Q: What does DFT-r2SCAN give for a (103)-oriented surface of ThPd₂Si₂ (I4/mmm)?
A: The work function φ is 3.92 eV.

Q: What does r2SCAN+rVV10, against HSE06's band edges give for the point defect P_S in ordered CdSe₀.₈S₀.₂ (P3m1)?
A: The position of the defect's donor level below E_CBM is 1.51 eV, the acceptor level above the VBM is 0.43 eV, the distance of the deepest charge transition level from the closer band edge is 0.43 eV, the peak emission energy E_em of the defect is 0.91 eV and the classical capture barrier is 0.91 eV.

Task: estimate the DFT-r2SCAN result for a (10-1)-oriented surface of Ca₂NiIrO₆ (P2₁/c) (remark: may be polar).
Answer: specific surface energy 1.37 J/m²

Q: What does DFT (LDA) give for Sr₂AgScO₄ (P4/mmm)?
A: The shear modulus of elasticity is 30 GPa and the E-modulus is 82 GPa.

Q: What does r2SCAN+rVV10 give for Sc₈TiN₆ (R-3)?
A: The bulk modulus K is 136 GPa.

Q: What does DFT-r2SCAN give for the neutral point defect v_Mn in CsCl-type MnNi?
A: The change in net magnetic moment per vacancy is -4.35 Bohr magnetons.

Task: estimate the DFT-HSE06 result for Cu₁₀Hg₃Zn₂Ge₅S₂₀ (C2).
Answer: computed E_g 1.31 eV

Task: estimate the DFT-r2SCAN result for Sr₄Nb₃O₁₀ (I4/mmm).
Answer: net magnetic moment μ 0.00 μ_B/atom